First-principles data

With r2SCAN+rVV10, we obtain for layered hexagonal (held flat) AlN with Ca on 8.33% of the cation sites and Si on 8.33% of the cation sites (clamped to the wurtzite phase's (0001) plane at -1% biaxial strain, one quasi-random Al40Ca4Si4N48 cell) a cell volume divided by the number of cation sites of 19.07 Å3, a c/a ratio of 1.465 and an average biaxial film stress σf (compressive negative) of -39.0 GPa.
With r2SCAN+rVV10, we obtain for Sc-doped layered hexagonal GaN (41.7% of cation sites, layers held flat) (clamped to the wurtzite phase's (0001) plane at -1% biaxial strain, one quasi-random Ga28Sc20N48 cell) a cell volume divided by the number of cation sites of 22.87 Å3, a c/a ratio of 1.470 and an average biaxial film stress σf (compressive negative) of -25.7 GPa.
Calculations on wurtzite-phase GaN ((0001) film at -3% biaxial strain, lowest unconstrained path found for polarization reversal in 48 formula units) with r2SCAN+rVV10 yield a VTS per cation of 22.12 Å3, a c/a at the transition state of 1.746 and a calculated energy band gap (at the transition state) of 2.43 eV.
With r2SCAN+rVV10, we obtain for layered hexagonal Al₀.₆₇Sc₀.₃₃N co-doped with 2.08 cat% Mg and 2.08 cat% Ti, held flat (stress-free, one quasi-random Al30Sc16TiMgN48 cell) a cell volume divided by the number of cation sites of 21.94 Å3 and a c/a ratio of 1.246.
With r2SCAN+rVV10, we obtain for hexagonal wurtzite AlN containing indium on 8.33% of cation sites, arranged as whole columns along [0001] (stress-free, Al44In4N48 cell, uniform polarization reversal through the layered hexagonal structure) a VTS per cation of 20.26 Å3, a c/a at the transition state of 1.278 and a calculated energy band gap (at the transition state) of 3.23 eV.
Calculations on Al₀.₆₇Sc₀.₃₃N (wurtzite), Ca content 4.17% and Ti content 4.17% of cation sites (stress-free, one quasi-random Al28Sc16Ti2Ca2N48 cell) with r2SCAN+rVV10 yield a cell volume divided by the number of cation sites of 23.64 Å3, a c/a ratio of 1.515 and a mean u parameter of 0.3980.
Calculations on non-polar orthorhombic (Pbcn) Hf0.5Zr0.5O2 with Sn on 12.5% of the cation sites (stress-free, one quasi-random Hf14Zr14Sn4O64 cell) with r2SCAN+rVV10 yield a cell volume divided by the number of cation sites of 36.46 Å3.
With r2SCAN+rVV10, we obtain for hexagonal wurtzite GaN containing scandium on 25% of cation sites, arranged as whole columns along [0001] (stress-free, Ga36Sc12N48 cell, lowest unconstrained path found for polarization reversal in 48 formula units) a VTS per cation of 24.52 Å3, a c/a at the transition state of 1.608 and a calculated energy band gap (at the transition state) of 2.53 eV.
With r2SCAN+rVV10, we obtain for polar orthorhombic (Pca21) ZrO2 with Lu on 12.5% of the cation sites and Nb on 12.5% of the cation sites (stress-free, one quasi-random Zr24Lu4Nb4O64 cell) a cell volume divided by the number of cation sites of 33.90 Å3 and a mean polar displacement of the anions from their fluorite sites of 0.286 Å.
With r2SCAN+rVV10, we obtain for HfO₂, polar orthorhombic phase (Pca21) ((011) film at -3% biaxial strain, uniform polarization reversal with the polar and spacer layers swapping roles) a VTS per cation of 32.24 Å3 and a calculated energy band gap (at the transition state) of 5.15 eV.
With r2SCAN+rVV10, we obtain for ZrO₂:Ni (Pca2₁, 3.12% cation-site substitution, 1.56% of O sites vacant for charge balance) (stress-free, one quasi-random Zr31NiO63 cell, lowest unconstrained path found for polarization reversal in 32 formula units) a VTS per cation of 33.88 Å3 and a calculated energy band gap (at the transition state) of 2.43 eV.
With r2SCAN+rVV10, we obtain for layered hexagonal GaN co-doped with 4.17 cat% Mg and 4.17 cat% Si, held flat (stress-free, one quasi-random Ga44Mg2Si2N48 cell) a cell volume divided by the number of cation sites of 21.99 Å3 and a c/a ratio of 1.410.
Calculations on wurtzite GaN containing 16.7 at.% indium relative to total cations ((0001) film at +3% biaxial strain, one quasi-random Ga40In8N48 cell) with r2SCAN+rVV10 yield a cell volume divided by the number of cation sites of 24.89 Å3, a c/a ratio of 1.552, a mean u parameter of 0.3852 and an average biaxial film stress σf (compressive negative) of 10.9 GPa.
With r2SCAN+rVV10, we obtain for polar orthorhombic (Pca21) Hf0.5Zr0.5O2 with Ca on 3.12% of the cation sites and compensating vacancies on 1.56% of the O sites (clamped to the polar phase's (001) plane at -1% biaxial strain, in its own lowest orientation, one quasi-random Zr16Hf15CaO63 cell) a cell volume divided by the number of cation sites of 33.23 Å3 and an average biaxial film stress σf (compressive negative) of -4.7 GPa.
With r2SCAN+rVV10, we obtain for Al₀.₇₅Sc₀.₂₅N (wurtzite), Ca content 8.33% and Hf content 8.33% of cation sites (stress-free, one quasi-random Al28Sc12Hf4Ca4N48 cell) a cell volume divided by the number of cation sites of 24.14 Å3, a c/a ratio of 1.506 and a mean u parameter of 0.4001.
Calculations on polar orthorhombic (Pca21) HfO₂ with Si on 6.25% of the cation sites (clamped to the polar phase's (111) plane at -1% biaxial strain, in its own lowest orientation, one quasi-random Hf30Si2O64 cell) with r2SCAN+rVV10 yield a cell volume divided by the number of cation sites of 32.73 Å3, a mean polar displacement of the anions from their fluorite sites of 0.204 Å and an average biaxial film stress σf (compressive negative) of -3.3 GPa.